First-principles data

[r²SCAN-D4//rev-vdW-DF2] solid Pd(C9H5F5NO)2 (C9H5F5NO has SMILES [O-]C(=Cc1ccccn1)C(F)(F)C(F)(F)F), molecular crystal, SG P21/c, 2 f.u./primitive cell (remark: the same calculation in rev-vdW-DF2 missed its lab check on differences between like compounds; melting and decomposition are ignored; this method overstates metal-organics' vapor pressures, on average over tenfold): log10(p_vap/Pa) at 25 °C = -7.4, log10(p_vap/Pa) at 150 °C = 0.4, log10(p_vap/Pa) at 200 °C = 2.3, log10(p_vap/Pa) at 250 °C = 3.8, temperature at which the vapour pressure of the solid reaches 1 Torr = 469 K
[r²SCAN+rVV10//rev-vdW-DF2] solid Zr2(C6H15NSi)2(NMe2)4 (C6H15NSi has SMILES CC(C)(C)[Si](C)(C)[N-2]), molecular crystal, space group P21/c, 2 formula units per primitive cell (remark: the same calculation in rev-vdW-DF2 missed its lab check on differences between like compounds; melting and decomposition are ignored): log10(p_vap/Pa) at 125 °C = -0.7, log10(p_vap/Pa) at 175 °C = 1.6, log10(p_vap/Pa) at 225 °C = 3.4
[r²SCAN-D4//rev-vdW-DF2] solid Zr(C8H13O3)4 (C8H13O3 has SMILES CC([O-])=CC(=O)OC(C)(C)C), molecular crystal, SG I41/a, 2 f.u./primitive cell (remark: the same calculation in rev-vdW-DF2 missed its lab check on differences between like compounds; melting and decomposition are ignored; this method overstates metal-organics' vapor pressures, on average over tenfold; a very soft mode may overstate the entropy and pressure): log10(p_vap/Pa) at 200 °C = 2.7
[r²SCAN-D4//rev-vdW-DF2] solid Cr(C4H7)(C5H5)(CO)2 (C4H7 has SMILES C=C([CH2-])C), molecular crystal, space group P21/c, 4 formula units per primitive cell (remark: the same calculation in rev-vdW-DF2 missed its lab check on differences between like compounds; melting and decomposition are ignored; this method overstates metal-organics' vapor pressures, on average over tenfold): log10(p_vap/Pa) at 25 °C = 0.4, log10(p_vap/Pa) at 50 °C = 1.6, log10(p_vap/Pa) at 100 °C = 3.5, log10(p_vap/Pa) at 150 °C = 4.9, temperature at which the vapour pressure of the solid reaches 1 Torr = 335 K
[r²SCAN+rVV10//rev-vdW-DF2] solid Cr(C12H18)(CO)3 (C12H18 has SMILES Cc1c(C)c(C)c(C)c(C)c1C), molecular crystal, space group Pbca, Z = 8 (remark: the same calculation in rev-vdW-DF2 missed its lab check on differences between like compounds; melting and decomposition are ignored): log10(p_vap/Pa) at 25 °C = -6.0, log10(p_vap/Pa) at 125 °C = -0.4, log10(p_vap/Pa) at 175 °C = 1.4, log10(p_vap/Pa) at 225 °C = 2.9, temperature at which the vapour pressure of the solid reaches 1 Torr = 470 K
[PBE0-D4//rev-vdW-DF2] solid Fe(C8H13SeSi)(C5H5) (C8H13SeSi has SMILES C[Si](C)(C)[Se]c1ccc[cH-]1), orthorhombic molecular crystal, Pnma (No. 62), Z = 4 (remark: the same calculation in rev-vdW-DF2 missed its lab check on differences between like compounds; melting and decomposition are ignored; this method overstates metal-organics' vapor pressures, on average over tenfold): log10(p_vap/Pa) at 25 °C = -0.2, log10(p_vap/Pa) at 50 °C = 1.2, log10(p_vap/Pa) at 100 °C = 3.3, log10(p_vap/Pa) at 150 °C = 4.9, temperature at which the vapour pressure of the solid reaches 1 Torr = 343 K
[r²SCAN-D4//rev-vdW-DF2] solid Os(C9H12)(C6H10)(CO) (C9H12 has SMILES C1=CC2CC=CC(C1)C2, C6H10 has SMILES C=C(C)C(=C)C), hypothetical molecular crystal built by substitution into the Ru analogue's structure, P-1, 2 f.u. per primitive cell (remark: the same calculation in rev-vdW-DF2 missed its lab check on differences between like compounds; melting and decomposition are ignored; this method overstates metal-organics' vapor pressures, on average over tenfold): log10(p_vap/Pa) at 25 °C = -0.7, log10(p_vap/Pa) at 75 °C = 1.7, log10(p_vap/Pa) at 125 °C = 3.5, log10(p_vap/Pa) at 175 °C = 4.9, temperature at which the vapour pressure of the solid reaches 1 Torr = 359 K
[r²SCAN+rVV10//rev-vdW-DF2] solid-state Cr(C4H6)(CO)4 (C4H6 ≡ C=CC=C in SMILES), molecular crystal, SG P-1, 2 f.u./primitive cell (remark: the same calculation in rev-vdW-DF2 missed its lab check on differences between like compounds; melting and decomposition are ignored): log10(p_vap/Pa) at -25 °C = -2.7, log10(p_vap/Pa) at 25 °C = 0.4, log10(p_vap/Pa) at 75 °C = 2.6, temperature at which the vapour pressure of the solid reaches 1 Torr = 337 K
[r²SCAN-D4//rev-vdW-DF2] solid Fe(C11H11ClSi) (C11H11ClSi has SMILES C[Si](Cl)(c1ccc[cH-]1)c1ccc[cH-]1), molecular crystal, space group Cc, Z = 2 per primitive cell (remark: the same calculation in rev-vdW-DF2 missed its lab check on differences between like compounds; melting and decomposition are ignored; this method overstates metal-organics' vapor pressures, on average over tenfold): log10(p_vap/Pa) at 25 °C = 0.3, log10(p_vap/Pa) at 50 °C = 1.5, log10(p_vap/Pa) at 100 °C = 3.3, log10(p_vap/Pa) at 150 °C = 4.6, temperature at which the vapour pressure of the solid reaches 1 Torr = 340 K
[rev-vdW-DF2] solid Fe3(CO)9Te2, molecular crystal, space group P-1, 2 formula units per primitive cell (remark: this method missed its lab check on differences between like compounds; melting and decomposition are ignored; this method overstates metal-organics' vapor pressures, on average over tenfold; this functional's sublimation energies depend on the pseudopotentials): log10(p_vap/Pa) at 25 °C = -1.7, log10(p_vap/Pa) at 50 °C = -0.2, log10(p_vap/Pa) at 100 °C = 2.2, log10(p_vap/Pa) at 150 °C = 4.0, temperature at which the vapour pressure of the solid reaches 1 Torr = 371 K
[rev-vdW-DF2] solid Hf(C7H7)(C5H5) (C7H7 has SMILES C1=CC=C[CH-]C=C1), molecular crystal, space group Pnma, 4 formula units per primitive cell, hypothetical packing copied from the Zr analogue (remark: this method missed its lab check on differences between like compounds; melting and decomposition are ignored; this method overstates metal-organics' vapor pressures, on average over tenfold; a very soft mode may overstate the entropy and pressure; this functional's sublimation energies depend on the pseudopotentials): log10(p_vap/Pa) at 100 °C = 0.7
[rev-vdW-DF2] solid Al(hmds)2(C7H13N)H (C7H13N has SMILES C1CN2CCC1CC2), hypothetical molecular crystal built by substitution into the Ga analogue's structure, P-1, 2 f.u. per primitive cell (remark: this method missed its lab check on differences between like compounds; melting and decomposition are ignored; this method overstates metal-organics' vapor pressures, on average over tenfold; this functional's sublimation energies depend on the pseudopotentials): log10(p_vap/Pa) at 25 °C = -8.7, log10(p_vap/Pa) at 200 °C = 0.7, log10(p_vap/Pa) at 250 °C = 2.2, log10(p_vap/Pa) at 300 °C = 3.5, temperature at which the vapour pressure of the solid reaches 1 Torr = 519 K